Relaxed structures from a DFT study of Rh on Mg's site in Mg3CdTe4 (P-43m)

They can include metastable forms and reference structures, such as a clean host or a free molecule. Learned potentials proposed many of the starting structures, and made any amorphous part.

A periodic cell (Cd6Mg17RhTe24, charge +3), relaxed in HSE06 with forces of up to 0.12 eV/Å left:
48
Lattice="6.4584 -6.4584 6.4584 6.4584 -6.4584 -6.4584 6.4584 12.9167 0" pbc="T T T"
Te 11.335 -1.67 -4.8
Te 8.059 1.66 -4.765
Te 11.296 4.798 -4.763
Te 7.871 -4.665 -4.656
Mg 9.74 0.015 -3.34
Mg 9.626 6.45 -3.332
Rh 6.436 -3.214 -3.204
Mg 12.94 3.148 -3.23
Mg 9.685 -6.482 -3.131
Te 5.007 -4.677 -1.768
Te 7.895 -1.773 -1.773
Te 11.301 -4.861 -1.614
Te 14.568 -1.65 -1.625
Te 11.263 1.581 -1.649
Te 4.784 1.688 -1.606
Te 14.568 4.78 -1.61
Te 8.106 4.868 -1.65
Mg 9.683 3.224 -0.065
Cd 13.067 -6.404 -0.039
Mg 9.723 -3.316 0.023
Mg 16.139 -3.233 0.022
Mg 3.175 -3.131 0.02
Cd 19.199 -0.05 -0.036
Cd 12.924 -0.025 -0.027
Cd 6.344 0.078 0.05
Mg 16.12 3.119 0.019
Mg 3.23 3.346 0.019
Cd 6.447 6.47 -0.026
Cd 6.55 -6.544 0.058
Te 8.102 -4.845 1.636
Te 4.786 -1.602 1.644
Te 11.235 -1.625 1.583
Te 8.121 1.595 1.572
Te 11.235 4.857 1.58
Te 8.127 8.084 1.579
Te 14.481 1.666 1.66
Te 11.461 -8.227 1.788
Mg 6.447 -3.224 3.215
Mg 12.878 -3.149 3.232
Mg 9.706 0.01 3.223
Mg 6.526 3.185 3.232
Mg 12.834 3.269 3.237
Mg 9.656 6.453 3.224
Mg 9.662 -6.419 3.327
Te 8.048 -8.045 4.844
Te 4.81 -4.801 4.803
Te 8.086 -1.648 4.8
Te 11.258 1.642 4.84

A periodic cell (Cd6Mg17RhTe24, charge +2, net moment 1 μB), relaxed in HSE06:
48
Lattice="6.4584 -6.4584 6.4584 6.4584 -6.4584 -6.4584 6.4584 12.9167 0" pbc="T T T"
Te 8.086 1.646 -4.783
Te 11.294 4.807 -4.779
Te 8.076 -4.757 -4.629
Rh 6.46 -3.237 -3.354
Mg 9.725 -0.029 -3.331
Mg 9.657 6.485 -3.326
Mg 12.939 3.163 -3.237
Mg 9.772 -6.54 -3.146
Te 4.977 -4.612 -1.82
Te 7.935 -1.846 -1.829
Te 14.579 -1.648 -1.65
Te 11.259 1.576 -1.664
Te 8.123 4.871 -1.666
Te 11.281 -11.254 -1.608
Te 11.353 -4.901 -1.6
Te 4.811 1.671 -1.622
Te 14.574 4.786 -1.622
Cd 6.409 -0.009 -0.05
Mg 9.691 3.225 -0.057
Cd 6.513 -6.458 -0.049
Mg 9.716 -3.328 -0.036
Mg 16.151 -3.234 0.003
Mg 3.201 -3.134 -0.03
Cd 12.914 -0.037 -0.037
Mg 16.117 3.164 0.049
Mg 3.269 3.29 0.044
Cd 6.473 6.483 -0.036
Cd 13.012 -6.493 0.059
Cd 19.285 0.023 0.056
Te 8.12 1.559 1.546
Te 11.259 4.893 1.547
Te 8.079 -4.822 1.606
Te 11.232 -1.654 1.57
Te 4.844 -1.644 1.609
Te 14.47 1.653 1.645
Te 4.913 4.797 1.647
Te 8.145 8.106 1.575
Te 11.307 -8.162 1.844
Mg 6.462 -3.233 3.239
Mg 12.899 -3.168 3.216
Mg 9.692 -0.023 3.223
Mg 6.538 3.158 3.219
Mg 12.841 3.289 3.216
Mg 9.689 6.476 3.224
Mg 9.607 -6.379 3.32
Te 8.1 -1.668 4.849
Te 11.265 1.637 4.81
Te 14.481 4.891 4.855

A periodic cell (Cd6Mg17RhTe24, charge +1, net moment 2 μB), relaxed in HSE06:
48
Lattice="6.4584 -6.4584 6.4584 6.4584 -6.4584 -6.4584 6.4584 12.9167 0" pbc="T T T"
Cd 12.874 6.485 -6.375
Te 11.346 -1.639 -4.804
Te 8.084 1.67 -4.801
Te 11.297 4.781 -4.799
Te 8.035 -4.793 -4.601
Mg 9.753 0.048 -3.305
Mg 9.628 6.403 -3.304
Mg 9.758 -6.537 -3.173
Rh 6.46 -3.232 -3.224
Mg 12.978 3.201 -3.228
Te 4.883 -4.781 -1.846
Te 8.032 -1.678 -1.847
Te 14.571 -1.634 -1.654
Te 11.296 -11.258 -1.589
Te 8.157 -8.14 -1.583
Te 11.338 -4.892 -1.604
Te 11.302 1.632 -1.644
Te 4.768 1.678 -1.583
Te 8.079 4.815 -1.647
Cd 6.477 -6.451 -0.083
Mg 9.667 -3.272 -0.093
Mg 3.252 -3.193 -0.091
Cd 6.446 -0.014 -0.08
Mg 16.151 -3.234 -0.017
Cd 12.909 -0.032 -0.02
Mg 9.69 3.224 -0.021
Cd 6.476 6.478 -0.019
Cd 12.968 -6.496 0.084
Mg 16.179 3.187 0.114
Mg 3.203 3.263 0.112
Te 8.073 -4.815 1.579
Te 4.847 -1.65 1.582
Te 11.224 -1.664 1.571
Te 8.107 1.571 1.578
Te 11.272 4.883 1.574
Te 8.154 8.115 1.574
Te 14.492 1.631 1.653
Te 11.343 -8.128 1.866
Mg 6.46 -3.232 3.229
Mg 12.858 -3.209 3.226
Mg 9.681 -0.038 3.23
Mg 6.51 3.174 3.225
Mg 12.866 3.276 3.221
Mg 9.701 6.49 3.231
Mg 9.618 -6.382 3.292
Te 11.271 1.625 4.806
Te 8.039 -8.036 4.85
Te 8.086 -1.667 4.867

A periodic cell (Cd6Mg17RhTe24, net moment 3 μB), relaxed in HSE06:
48
Lattice="6.4584 -6.4584 6.4584 6.4584 -6.4584 -6.4584 6.4584 12.9167 0" pbc="T T T"
Cd 6.463 -6.436 -6.439
Te 8.033 -4.768 -4.758
Te 11.303 -1.639 -4.821
Te 8.084 1.636 -4.819
Te 11.297 4.818 -4.819
Mg 9.666 -6.45 -3.219
Rh 6.459 -3.23 -3.229
Mg 9.672 -0.023 -3.246
Mg 12.931 3.213 -3.23
Mg 9.713 6.477 -3.244
Te 4.891 -4.765 -1.692
Te 8.032 -1.699 -1.696
Te 8.111 4.836 -1.651
Te 11.289 -4.845 -1.624
Te 14.562 -1.644 -1.642
Te 4.811 1.644 -1.613
Te 11.276 1.611 -1.646
Te 14.566 4.805 -1.619
Mg 9.709 -9.703 0.028
Cd 12.919 -6.484 0.018
Cd 6.461 -6.446 -0.028
Mg 9.664 -3.252 -0.02
Mg 3.253 -3.212 -0.024
Mg 16.15 -3.232 0.006
Cd 6.459 -0.027 -0.026
Cd 12.917 -0.015 -0.007
Mg 3.211 3.241 0.029
Mg 9.691 3.224 -0.014
Cd 6.47 6.459 -0.011
Te 8.1 -4.845 1.639
Te 4.815 -1.622 1.639
Te 11.265 -1.649 1.614
Te 8.098 1.613 1.61
Te 14.538 1.631 1.639
Te 11.28 4.836 1.612
Te 8.114 8.097 1.609
Te 11.348 -8.151 1.695
Mg 9.712 -6.473 3.24
Mg 6.46 -3.231 3.225
Mg 12.905 -3.223 3.233
Mg 9.692 -0.007 3.221
Mg 6.472 3.204 3.227
Mg 12.906 3.244 3.226
Mg 9.689 6.461 3.221
Te 8.085 -8.078 4.832
Te 4.826 -4.825 4.822
Te 8.096 -1.636 4.821
Te 11.28 1.632 4.82

A periodic cell (Cd6Mg17RhTe24, charge -1, net moment 2 μB), relaxed in HSE06:
48
Lattice="6.4584 -6.4584 6.4584 6.4584 -6.4584 -6.4584 6.4584 12.9167 0" pbc="T T T"
Cd 6.529 -6.369 -6.388
Te 11.303 4.813 -4.855
Te 11.296 -1.635 -4.833
Te 7.986 -4.698 -4.683
Mg 9.661 -6.412 -3.287
Mg 9.737 0.067 -3.261
Mg 9.646 6.387 -3.261
Mg 12.91 -3.25 -3.225
Mg 12.969 3.272 -3.232
Rh 6.459 -3.232 -2.965
Te 8.171 -1.576 -1.723
Te 14.555 -1.628 -1.652
Te 11.212 8.026 -1.72
Te 8.153 -8.086 -1.617
Te 11.3 -4.862 -1.623
Te 4.768 1.619 -1.614
Te 11.325 1.681 -1.641
Te 8.059 4.767 -1.645
Mg 3.262 -3.249 -0.07
Mg 9.659 -3.216 -0.069
Cd 6.5 -0.045 -0.083
Cd 12.883 6.49 -0.083
Mg 16.148 -3.233 -0.016
Cd 12.909 -0.004 -0.006
Mg 9.69 3.224 0.011
Cd 6.475 6.451 -0.009
Mg 9.758 -9.663 0.063
Cd 12.852 -6.557 0.072
Mg 3.163 3.199 0.063
Te 8.093 -4.837 1.592
Te 14.534 -4.82 1.603
Te 11.273 -1.652 1.616
Te 4.825 -1.628 1.594
Te 8.084 1.62 1.624
Te 14.543 1.628 1.626
Te 11.295 4.831 1.625
Te 8.108 8.103 1.615
Te 11.39 -8.223 1.777
Mg 9.715 -6.507 3.172
Mg 12.867 -3.281 3.228
Mg 6.46 -3.232 3.198
Mg 9.674 -0.022 3.22
Mg 12.927 3.242 3.234
Mg 9.707 6.475 3.22
Te 8.08 -8.062 4.833
Te 4.838 -4.818 4.828
Te 8.083 -1.647 4.827
Te 11.285 1.619 4.808

A periodic cell (Cd6Mg17RhTe24, charge -2, net moment 1 μB), relaxed in HSE06:
48
Lattice="6.4584 -6.4584 6.4584 6.4584 -6.4584 -6.4584 6.4584 12.9167 0" pbc="T T T"
Te 11.307 4.816 -4.852
Te 11.277 -1.629 -4.823
Te 8.048 -4.772 -4.709
Mg 9.693 -6.453 -3.315
Rh 6.517 -3.281 -3.151
Mg 12.898 -3.241 -3.222
Mg 9.671 0.013 -3.201
Mg 12.968 3.271 -3.23
Mg 9.717 6.433 -3.205
Te 4.842 -4.791 -1.771
Te 8.052 -1.644 -1.763
Te 11.316 -11.287 -1.602
Te 8.16 -8.099 -1.617
Te 11.289 -4.852 -1.633
Te 14.559 -1.625 -1.648
Te 4.787 1.625 -1.633
Te 11.312 1.672 -1.642
Te 8.07 4.776 -1.649
Cd 6.404 -6.398 -0.135
Mg 3.306 -3.27 -0.096
Mg 9.609 -3.193 -0.116
Cd 6.526 -0.05 -0.102
Mg 16.155 -3.236 -0.005
Cd 12.906 0 0.002
Mg 9.691 3.228 0.02
Cd 6.476 6.44 0.007
Mg 9.785 -9.635 0.088
Cd 12.795 -6.563 0.095
Cd 0.14 0.047 0.062
Mg 3.171 3.156 0.066
Te 8.082 -4.828 1.578
Te 14.544 -4.833 1.6
Te 4.861 -1.655 1.587
Te 11.257 -1.659 1.605
Te 8.089 1.633 1.646
Te 14.566 1.607 1.625
Te 11.305 4.836 1.622
Te 8.117 8.103 1.617
Te 11.382 -8.214 1.82
Mg 9.712 -6.491 3.144
Mg 12.88 -3.281 3.212
Mg 6.471 -3.244 3.209
Mg 9.661 -0.038 3.233
Mg 12.938 3.222 3.211
Mg 9.725 6.486 3.232
Te 8.103 -8.104 4.795
Te 11.289 1.612 4.808
Te 8.076 -1.649 4.856

A periodic cell (Cd6Mg17RhTe24, charge -3), relaxed in HSE06:
48
Lattice="6.4584 -6.4584 6.4584 6.4584 -6.4584 -6.4584 6.4584 12.9167 0" pbc="T T T"
Te 11.311 4.856 -4.861
Te 11.232 -1.631 -4.837
Te 7.966 -4.691 -4.717
Mg 9.6 -6.388 -3.34
Rh 6.47 -3.237 -3.223
Mg 12.868 -3.203 -3.224
Mg 9.58 -0.064 -3.154
Mg 6.461 3.17 -3.223
Mg 12.919 3.28 -3.223
Mg 9.804 6.517 -3.154
Te 4.958 -4.703 -1.758
Te 7.971 -1.76 -1.754
Te 11.219 -4.779 -1.673
Te 1.703 -1.688 -1.677
Te 11.305 -11.289 -1.612
Te 8.092 -8.063 -1.635
Te 14.547 -1.631 -1.619
Te 4.827 1.598 -1.636
Te 11.276 1.641 -1.64
Te 8.106 4.811 -1.644
Mg 3.341 -3.309 -0.06
Mg 9.581 -3.159 -0.058
Cd 6.57 -0.086 -0.071
Cd 12.806 6.536 -0.071
Mg 9.771 -9.575 0.029
Cd 12.71 -6.528 0.02
Mg 16.149 -3.235 0.043
Cd 12.915 0.023 0.029
Cd 0.209 0.058 0.013
Mg 3.149 3.115 0.027
Mg 9.69 3.227 0.031
Cd 6.467 6.424 0.027
Te 14.527 -4.865 1.598
Te 8.089 -4.84 1.626
Te 4.826 -1.623 1.626
Te 11.287 -1.645 1.649
Te 14.607 1.624 1.621
Te 8.092 8.095 1.647
Te 8.085 1.661 1.679
Te 11.293 4.793 1.681
Te 11.418 -8.239 1.752
Mg 9.776 -6.532 3.114
Mg 6.458 -3.231 3.207
Mg 12.969 3.195 3.231
Mg 9.666 -0.023 3.25
Mg 9.712 6.476 3.252
Te 8.072 -1.631 4.845
Te 11.293 1.621 4.838

A periodic cell (Cd6Mg17RhTe24, charge +1), relaxed in HSE06:
48
Lattice="6.4584 -6.4584 6.4584 6.4584 -6.4584 -6.4584 6.4584 12.9167 0" pbc="T T T"
Cd 6.441 -6.39 -6.306
Te 8.096 1.646 -4.775
Te 11.286 4.808 -4.774
Te 8.206 -4.88 -4.549
Rh 6.464 -3.237 -3.587
Mg 9.678 -0.07 -3.289
Mg 9.704 6.526 -3.288
Mg 12.94 3.169 -3.232
Mg 9.844 -6.619 -3.117
Te 5.034 -4.55 -1.899
Te 7.886 -1.912 -1.904
Te 14.575 -1.644 -1.655
Te 11.249 1.572 -1.661
Te 8.131 4.88 -1.664
Te 11.376 -4.919 -1.572
Te 4.814 1.685 -1.596
Te 14.571 4.77 -1.595
Te 11.284 -11.248 -1.536
Cd 6.475 -6.385 -0.131
Mg 9.66 -3.321 -0.098
Mg 3.257 -3.145 -0.099
Cd 6.447 -0.087 -0.133
Mg 16.15 -3.232 0.005
Cd 12.901 -0.041 -0.021
Mg 9.687 3.225 -0.032
Cd 6.483 6.489 -0.019
Mg 3.253 3.234 0.118
Mg 16.132 3.224 0.124
Cd 12.943 -6.54 0.159
Te 8.104 1.528 1.537
Te 11.271 4.924 1.537
Te 8.034 -4.784 1.596
Te 4.885 -1.682 1.595
Te 11.207 -1.679 1.563
Te 8.17 8.132 1.567
Te 14.466 1.643 1.66
Te 4.915 4.808 1.664
Te 11.181 -8.045 1.928
Mg 12.897 -3.173 3.221
Mg 9.671 -0.048 3.239
Mg 6.532 3.136 3.219
Mg 12.842 3.31 3.213
Mg 9.708 6.501 3.241
Mg 9.537 -6.3 3.347
Mg 6.458 -3.233 3.285
Te 11.264 1.634 4.805
Te 8.095 -1.675 4.919
Te 14.459 4.906 4.877

A periodic cell (Cd6Mg17RhTe24, charge +3), relaxed in DD-RSH-CAM:
48
Lattice="6.4584 -6.4584 6.4584 6.4584 -6.4584 -6.4584 6.4584 12.9167 0" pbc="T T T"
Te 11.332 -1.671 -4.795
Te 8.063 1.67 -4.761
Te 11.293 4.788 -4.759
Te 7.877 -4.659 -4.65
Mg 9.745 0.025 -3.347
Mg 9.62 6.439 -3.342
Rh 6.436 -3.214 -3.205
Mg 12.939 3.144 -3.228
Mg 9.691 -6.49 -3.118
Te 5.002 -4.671 -1.771
Te 7.898 -1.782 -1.775
Te 11.257 1.586 -1.652
Te 8.11 4.866 -1.652
Te 11.3 -4.853 -1.621
Te 14.572 -1.652 -1.63
Te 4.78 1.699 -1.61
Te 14.573 4.769 -1.613
Mg 9.683 3.225 -0.065
Cd 13.079 -6.392 -0.05
Mg 9.731 -3.326 0.032
Mg 16.139 -3.232 0.018
Mg 3.167 -3.123 0.029
Cd 19.19 -0.063 -0.047
Cd 12.921 -0.026 -0.028
Mg 16.116 3.106 0.012
Mg 3.235 3.359 0.012
Cd 6.448 6.472 -0.027
Cd 6.56 -6.557 0.07
Cd 6.334 0.093 0.063
Te 8.108 -4.843 1.645
Te 11.231 -1.629 1.587
Te 8.127 1.603 1.578
Te 11.23 4.851 1.584
Te 8.131 8.088 1.583
Te 4.781 -1.606 1.652
Te 14.485 1.669 1.664
Te 11.455 -8.232 1.792
Mg 6.446 -3.225 3.215
Mg 12.879 -3.144 3.233
Mg 9.706 0.013 3.219
Mg 6.529 3.189 3.23
Mg 12.83 3.266 3.235
Mg 9.654 6.45 3.218
Mg 9.659 -6.414 3.34
Te 4.806 -4.801 4.792
Te 8.09 -1.651 4.79
Te 11.251 1.645 4.834
Te 14.51 4.863 4.836

A periodic cell (Cd6Mg17RhTe24, charge +2, net moment 1 μB), relaxed in DD-RSH-CAM:
48
Lattice="6.4584 -6.4584 6.4584 6.4584 -6.4584 -6.4584 6.4584 12.9167 0" pbc="T T T"
Te 8.09 1.651 -4.78
Te 11.289 4.803 -4.777
Te 8.094 -4.749 -4.63
Rh 6.46 -3.237 -3.345
Mg 9.734 -0.021 -3.337
Mg 9.648 6.477 -3.331
Mg 12.938 3.163 -3.238
Mg 9.773 -6.54 -3.148
Te 4.946 -4.616 -1.817
Te 7.965 -1.841 -1.825
Te 14.582 -1.653 -1.654
Te 11.256 1.582 -1.666
Te 8.124 4.865 -1.668
Te 11.276 -11.251 -1.612
Te 11.351 -4.897 -1.606
Te 4.809 1.676 -1.629
Te 14.578 4.781 -1.629
Mg 9.69 3.225 -0.056
Cd 6.518 -6.46 -0.047
Mg 9.724 -3.333 -0.029
Mg 16.151 -3.233 0.002
Mg 3.193 -3.13 -0.024
Cd 6.404 -0.007 -0.049
Cd 12.914 -0.038 -0.037
Mg 16.111 3.162 0.044
Mg 3.274 3.291 0.04
Cd 6.472 6.483 -0.035
Cd 13.013 -6.492 0.058
Cd 19.285 0.022 0.056
Te 8.124 1.564 1.55
Te 8.082 -4.817 1.611
Te 11.23 -1.657 1.575
Te 4.84 -1.649 1.615
Te 14.473 1.658 1.648
Te 4.91 4.792 1.65
Te 11.255 4.889 1.551
Te 8.148 8.109 1.581
Te 11.289 -8.17 1.842
Mg 6.462 -3.233 3.241
Mg 12.9 -3.168 3.214
Mg 9.693 -0.022 3.222
Mg 6.538 3.16 3.218
Mg 12.84 3.288 3.216
Mg 9.688 6.475 3.224
Mg 9.607 -6.379 3.319
Te 8.106 -1.671 4.845
Te 11.26 1.641 4.807
Te 14.485 4.888 4.849

A periodic cell (Cd6Mg17RhTe24, charge +1, net moment 2 μB), relaxed in DD-RSH-CAM:
48
Lattice="6.4584 -6.4584 6.4584 6.4584 -6.4584 -6.4584 6.4584 12.9167 0" pbc="T T T"
Cd 12.87 6.478 -6.38
Te 11.344 -1.641 -4.8
Te 8.09 1.676 -4.798
Te 11.29 4.776 -4.795
Te 8.064 -4.809 -4.617
Mg 9.761 0.056 -3.305
Mg 9.619 6.395 -3.304
Mg 9.767 -6.544 -3.174
Rh 6.46 -3.232 -3.223
Mg 12.976 3.201 -3.228
Te 4.853 -4.796 -1.83
Te 8.061 -1.662 -1.832
Te 14.575 -1.639 -1.657
Te 11.29 -11.255 -1.594
Te 8.161 -8.145 -1.591
Te 11.336 -4.886 -1.61
Te 11.301 1.639 -1.645
Te 4.766 1.683 -1.59
Te 8.078 4.807 -1.648
Cd 6.478 -6.458 -0.078
Mg 9.675 -3.273 -0.087
Mg 3.243 -3.192 -0.084
Cd 6.446 -0.007 -0.075
Mg 16.151 -3.234 -0.018
Cd 12.909 -0.032 -0.021
Mg 9.69 3.224 -0.021
Cd 6.476 6.478 -0.02
Cd 12.973 -6.489 0.079
Mg 16.171 3.183 0.109
Mg 3.212 3.267 0.107
Te 8.074 -4.807 1.582
Te 4.846 -1.658 1.584
Te 11.223 -1.665 1.577
Te 8.112 1.578 1.584
Te 11.266 4.876 1.581
Te 8.155 8.117 1.582
Te 14.494 1.633 1.658
Te 11.315 -8.112 1.851
Mg 6.46 -3.232 3.232
Mg 12.86 -3.209 3.225
Mg 9.681 -0.036 3.23
Mg 6.512 3.177 3.224
Mg 12.865 3.273 3.221
Mg 9.699 6.488 3.231
Mg 9.611 -6.375 3.293
Te 8.042 -8.042 4.843
Te 11.267 1.628 4.802
Te 8.092 -1.67 4.862

A periodic cell (Cd6Mg17RhTe24, net moment 3 μB), relaxed in DD-RSH-CAM:
48
Lattice="6.4584 -6.4584 6.4584 6.4584 -6.4584 -6.4584 6.4584 12.9167 0" pbc="T T T"
Cd 6.46 -6.446 -6.446
Te 8.065 -4.791 -4.783
Te 11.297 -1.64 -4.82
Te 8.093 1.639 -4.816
Te 11.288 4.814 -4.816
Mg 9.675 -6.456 -3.218
Rh 6.46 -3.23 -3.227
Mg 9.68 -0.016 -3.243
Mg 12.928 3.214 -3.23
Mg 9.702 6.469 -3.242
Te 4.856 -4.789 -1.671
Te 8.067 -1.674 -1.672
Te 8.107 4.826 -1.651
Te 11.289 -4.836 -1.63
Te 14.561 -1.647 -1.644
Te 4.815 1.649 -1.623
Te 11.276 1.62 -1.648
Te 14.566 4.802 -1.627
Mg 9.701 -9.702 0.021
Cd 6.464 -6.453 -0.02
Cd 12.923 -6.477 0.013
Mg 3.245 -3.216 -0.015
Mg 9.674 -3.249 -0.013
Mg 16.149 -3.233 0.005
Cd 6.458 -0.017 -0.019
Cd 12.916 -0.014 -0.009
Mg 3.22 3.238 0.02
Mg 9.691 3.224 -0.015
Cd 6.469 6.457 -0.011
Te 8.102 -4.836 1.642
Te 4.816 -1.629 1.643
Te 11.268 -1.648 1.621
Te 8.101 1.624 1.617
Te 14.542 1.633 1.639
Te 11.277 4.827 1.617
Te 8.112 8.098 1.621
Te 11.312 -8.129 1.676
Mg 9.704 -6.464 3.24
Mg 6.46 -3.232 3.226
Mg 12.908 -3.224 3.229
Mg 9.691 -0.004 3.22
Mg 6.469 3.209 3.225
Mg 12.909 3.241 3.226
Mg 9.689 6.456 3.221
Te 8.092 -8.087 4.825
Te 8.101 -1.641 4.816
Te 11.278 1.636 4.816
Te 11.278 8.093 4.818

A periodic cell (Cd6Mg17RhTe24, charge -1, net moment 2 μB), relaxed in DD-RSH-CAM:
48
Lattice="6.4584 -6.4584 6.4584 6.4584 -6.4584 -6.4584 6.4584 12.9167 0" pbc="T T T"
Cd 6.524 -6.378 -6.396
Te 11.297 4.807 -4.852
Te 11.296 -1.636 -4.831
Te 8.018 -4.725 -4.71
Mg 9.671 -6.42 -3.287
Mg 9.744 0.073 -3.264
Mg 9.638 6.381 -3.262
Mg 12.967 3.271 -3.233
Rh 6.459 -3.233 -2.962
Te 8.2 -1.554 -1.694
Te 14.558 -1.633 -1.656
Te 11.182 8.004 -1.69
Te 8.154 -8.09 -1.626
Te 11.299 -4.854 -1.629
Te 4.769 1.624 -1.622
Te 11.323 1.687 -1.643
Te 8.06 4.76 -1.646
Mg 3.249 -3.25 -0.059
Mg 9.671 -3.215 -0.058
Cd 6.499 -0.034 -0.073
Cd 12.884 6.479 -0.073
Mg 16.148 -3.233 -0.019
Cd 12.909 -0.005 -0.008
Mg 9.691 3.225 0.011
Cd 6.475 6.451 -0.011
Mg 9.749 -9.665 0.056
Cd 12.857 -6.549 0.063
Mg 3.171 3.201 0.056
Te 8.093 -4.828 1.594
Te 14.54 -4.813 1.606
Te 11.274 -1.652 1.625
Te 4.825 -1.637 1.596
Te 8.091 1.629 1.631
Te 14.543 1.63 1.629
Te 11.288 4.823 1.632
Te 8.107 8.102 1.625
Te 11.358 -8.196 1.751
Mg 9.707 -6.499 3.172
Mg 12.869 -3.28 3.226
Mg 6.46 -3.232 3.201
Mg 9.675 -0.02 3.22
Mg 6.453 3.21 3.232
Mg 12.925 3.24 3.234
Mg 9.705 6.473 3.221
Te 8.083 -8.069 4.826
Te 4.831 -4.815 4.821
Te 8.09 -1.649 4.82
Te 11.28 1.623 4.804

A periodic cell (Cd6Mg17RhTe24, charge -2, net moment 1 μB), relaxed in DD-RSH-CAM with forces of up to 0.13 eV/Å left:
48
Lattice="6.4584 -6.4584 6.4584 6.4584 -6.4584 -6.4584 6.4584 12.9167 0" pbc="T T T"
Te 11.276 -1.63 -4.82
Te 11.3 4.811 -4.848
Te 8.06 -4.777 -4.727
Mg 9.693 -6.45 -3.318
Mg 12.898 -3.241 -3.223
Mg 9.671 0.011 -3.198
Mg 12.966 3.27 -3.23
Mg 9.716 6.435 -3.202
Rh 6.525 -3.289 -3.15
Te 4.826 -4.797 -1.755
Te 8.065 -1.637 -1.748
Te 14.562 -1.63 -1.652
Te 8.072 4.771 -1.652
Te 11.31 -11.283 -1.608
Te 8.162 -8.102 -1.624
Te 11.287 -4.847 -1.635
Te 4.786 1.629 -1.639
Te 11.308 1.677 -1.646
Cd 6.405 -6.4 -0.131
Mg 3.301 -3.271 -0.091
Mg 9.613 -3.189 -0.11
Cd 6.523 -0.048 -0.097
Mg 16.155 -3.236 -0.007
Cd 12.905 -0.001 0
Mg 9.691 3.228 0.019
Cd 6.477 6.44 0.005
Mg 9.781 -9.635 0.085
Cd 12.8 -6.561 0.091
Cd 0.135 0.045 0.059
Mg 3.176 3.157 0.063
Te 8.087 -4.824 1.583
Te 14.549 -4.828 1.603
Te 4.856 -1.66 1.594
Te 11.257 -1.66 1.612
Te 8.092 1.637 1.649
Te 14.567 1.609 1.628
Te 11.301 4.831 1.626
Te 8.118 8.105 1.624
Te 11.369 -8.208 1.802
Mg 9.713 -6.492 3.142
Mg 12.881 -3.281 3.211
Mg 6.471 -3.244 3.209
Mg 9.661 -0.037 3.232
Mg 12.938 3.222 3.212
Mg 9.724 6.485 3.231
Te 8.105 -8.107 4.793
Te 11.285 1.616 4.803
Te 8.082 -1.652 4.85

A periodic cell (Cd6Mg17RhTe24, charge -3), relaxed in DD-RSH-CAM:
48
Lattice="6.4584 -6.4584 6.4584 6.4584 -6.4584 -6.4584 6.4584 12.9167 0" pbc="T T T"
Te 11.306 4.853 -4.857
Te 11.23 -1.634 -4.835
Te 7.961 -4.682 -4.708
Mg 9.596 -6.381 -3.345
Rh 6.468 -3.237 -3.222
Mg 12.865 -3.206 -3.225
Mg 6.46 3.169 -3.223
Mg 12.92 3.281 -3.223
Mg 9.575 -0.071 -3.149
Mg 9.808 6.524 -3.15
Te 4.96 -4.696 -1.765
Te 7.967 -1.768 -1.763
Te 11.22 -4.781 -1.67
Te 1.703 -1.685 -1.675
Te 8.11 4.806 -1.65
Te 11.301 -11.285 -1.614
Te 8.099 -8.067 -1.639
Te 14.549 -1.636 -1.624
Te 4.822 1.603 -1.639
Te 11.271 1.646 -1.647
Mg 3.346 -3.31 -0.066
Mg 9.575 -3.156 -0.064
Cd 6.567 -0.093 -0.078
Cd 12.81 6.543 -0.077
Mg 9.776 -9.57 0.037
Cd 12.712 -6.535 0.027
Mg 16.149 -3.235 0.042
Cd 12.913 0.023 0.028
Cd 0.209 0.064 0.021
Mg 3.144 3.11 0.034
Mg 9.69 3.227 0.03
Cd 6.468 6.423 0.027
Te 14.532 -4.861 1.602
Te 8.095 -4.837 1.632
Te 4.82 -1.627 1.632
Te 14.61 1.627 1.624
Te 8.098 8.101 1.65
Te 11.282 -1.651 1.651
Te 8.084 1.66 1.677
Te 11.293 4.794 1.679
Te 11.422 -8.247 1.76
Mg 9.782 -6.538 3.11
Mg 6.458 -3.231 3.207
Mg 9.665 -0.024 3.249
Mg 12.971 3.198 3.232
Mg 9.712 6.477 3.252
Te 8.077 -1.636 4.843
Te 11.29 1.624 4.833

A periodic cell (Cd6Mg17RhTe24, charge +1), relaxed in DD-RSH-CAM:
48
Lattice="6.4584 -6.4584 6.4584 6.4584 -6.4584 -6.4584 6.4584 12.9167 0" pbc="T T T"
Cd 6.443 -6.392 -6.306
Te 8.099 1.649 -4.772
Te 11.281 4.805 -4.771
Te 8.216 -4.883 -4.539
Rh 6.464 -3.236 -3.598
Mg 9.675 -0.071 -3.288
Mg 9.706 6.527 -3.286
Mg 12.94 3.169 -3.233
Mg 9.848 -6.622 -3.112
Te 5.038 -4.54 -1.909
Te 7.883 -1.922 -1.912
Te 14.579 -1.649 -1.659
Te 11.244 1.575 -1.665
Te 8.134 4.876 -1.668
Te 11.374 -4.912 -1.576
Te 4.811 1.691 -1.599
Te 14.575 4.764 -1.599
Te 11.279 -11.244 -1.539
Cd 6.476 -6.385 -0.13
Mg 9.658 -3.322 -0.099
Mg 3.259 -3.145 -0.1
Cd 6.446 -0.086 -0.132
Mg 16.15 -3.232 0.006
Cd 12.901 -0.041 -0.021
Mg 9.687 3.225 -0.032
Cd 6.482 6.489 -0.018
Mg 3.253 3.231 0.119
Mg 16.132 3.225 0.125
Cd 12.942 -6.539 0.159
Te 8.107 1.533 1.541
Te 11.268 4.919 1.541
Te 8.038 -4.781 1.6
Te 4.881 -1.686 1.599
Te 11.202 -1.684 1.565
Te 8.175 8.137 1.57
Te 14.472 1.648 1.665
Te 4.909 4.804 1.668
Te 11.17 -8.043 1.937
Mg 12.897 -3.173 3.22
Mg 9.67 -0.047 3.238
Mg 6.532 3.137 3.218
Mg 12.842 3.309 3.214
Mg 9.707 6.501 3.24
Mg 6.459 -3.233 3.285
Mg 9.534 -6.297 3.352
Te 11.259 1.637 4.801
Te 8.099 -1.679 4.916
Te 14.463 4.901 4.872
